{"compound": "SrGa2I4", "space_group": "I4/mmm", "method": "DD-RSH-CAM with spin-orbit coupling", "theoretical DD-RSH-CAM minimum direct gap minus fundamental gap [eV]": 0.00}
{"compound": "WMoTe3Se", "space_group": "Pm", "method": "DFT-HSE06", "magnetization M [μ_B/atom]": 0.0}